ZnCoRh₂Sc₄ (space group R-3m), Ti incorporated on the Sc sublattice (TiSc) (next to 1 Co, 4 Rh, 6 Sc and 3 Zn), substituted fraction x = 1/16
functional: r2SCAN
lattice constant a: 4.526 Å
lattice constant c: 22.30 Å
mean distance from the doped site to its 14 nearest neighbours: 2.936 Å
change in volume per atom: -0.773 %

Mo₃W₂Ta₄ (space group P-3m1), Hf incorporated on the Ta sublattice (HfTa) (next to 7 Mo, 4 Ta and 3 W), doped with 6.25% hafnium
functional: r2SCAN
lattice constant a: 4.547 Å
lattice constant c: 8.374 Å
mean distance from the doped site to its 14 nearest neighbours: 2.987 Å
change in volume per atom: 0.423 %

Zn₇Pd₂Zr₃ (space group C2/m)
functional: r2SCAN
lattice constant a: 8.948 Å
lattice constant b: 5.166 Å
lattice constant c: 8.894 Å

SnSb₄Te₇ (space group P-3m1), Pb incorporated on the Sb sublattice (PbSb) (site 1 of 2), substituted fraction x = 1/12
functional: r2SCAN+rVV10
lattice constant a: 4.310 Å
lattice constant c: 24.27 Å
mean distance from the doped site to its 6 nearest neighbours: 3.209 Å
change in volume per atom: 0.006 %

CoWTi₂ (space group P4/mmm)
functional: r2SCAN
lattice constant a: 3.076 Å
lattice constant c: 6.189 Å

TaWS3Se (space group P1), Bi substituting for Se (next to 2 Ta and 1 W), 1 in 4
functional: r2SCAN+D3(BJ)
lattice constant a: 3.235 Å
lattice constant b: 5.641 Å
lattice constant c: 13.10 Å
mean distance from the doped site to its 3 nearest neighbours: 3.070 Å
change in volume per atom: 0.003 %

CrB-type NbB, Ga incorporated on the B sublattice (GaB), substituted fraction x = 1/14
functional: r2SCAN
lattice constant a: 3.332 Å
lattice constant b: 8.812 Å
lattice constant c: 3.208 Å
mean distance from the doped site to its 2 nearest neighbours: 2.111 Å
change in volume per atom: 3.115 %

SnPbLi₂S₂Se₂ (space group C2)
functional: r2SCAN
lattice constant a: 10.65 Å
lattice constant b: 6.856 Å
lattice constant c: 6.800 Å

FeNi (space group P6₃/mmc)
functional: PBEsol
lattice constant a: 2.477 Å
lattice constant c: 8.099 Å

GeSb2SeTe3 (space group Cm)
functional: rVV10
lattice constant a: 7.434 Å
lattice constant b: 4.287 Å
lattice constant c: 27.62 Å

IrTiSi (space group Pnma)
functional: r2SCAN
lattice constant a: 6.256 Å
lattice constant b: 3.851 Å
lattice constant c: 7.200 Å

ZnPdSr₆ (space group P-31c), Ni incorporated on the Pd sublattice (NiPd), substituted fraction x = 1/4
functional: r2SCAN
lattice constant a: 7.596 Å
lattice constant c: 14.53 Å
mean distance from the doped site to its 6 nearest neighbours: 2.974 Å
change in volume per atom: -0.606 %